Simulation summary

Q: What does HSE06@PBE give for a sheet of HfSn3Se8 (space group P-3m1) (1 layer)?
A: The IP is 6.5 eV.

Task: estimate the rev-vdW-DF2 result for ZnGeSb2 (space group P-4m2).
Answer: DOS within ~0.2 eV of E<sub>F</sub> 0.436 states/eV per atom

Task: estimate the r²SCAN+D3(BJ) result for HfZrSe<sub>2</sub>Te<sub>2</sub> (space group P2/m, monoclinic).
Answer: volume 28 Å³/atom

Task: estimate the r²SCAN result for TaMoSe<sub>4</sub> (tantalum molybdenum selenide) (space group Cm, monoclinic) (remark: doubtful: it includes the strain energy of another functional's geometry).
Answer: enthalpy of formation -0.8 eV atom⁻¹

Task: estimate the HSE result for a two-dimensional crystal of rucklidgeite (PbBi<sub>2</sub>Te<sub>4</sub>) (space group R-3m, rhombohedral) (2 layers).
Answer: electron affinity χ 4.3 eV

Task: estimate the MACE-MPA-0 (machine-learned potential) result for Ag substituting for Ge in rhombohedral CsGeBr3 (space group R3m) (1 in 7).
Answer: substitution energy E<sub>sub</sub> 0.6 eV

Q: What does rSCAN give for the (010) face of Y<sub>2</sub>O<sub>3</sub> (yttrium oxide) (space group Pbcn, orthorhombic) (5.8 Å film) (remark: doubtful: it includes the strain energy of another functional's geometry)?
A: The surface energy is 1.6 J/m^2.
Measurements on Y2O3 (cubic, Ia-3) find a mean surface energy of 1.66 J/m² (surface enthalpy).

Task: estimate the r²SCAN+D3(BJ) result for the (100) surface of stishovite (SiO2) (space group P42/mnm) (8.5 Å film) (remark: doubtful: it includes the strain energy of another functional's geometry).
Answer: surface energy 1.7 J/m^2
Experiment gives SiO2 (phase not stated) a mean surface energy of 0.287 J/m².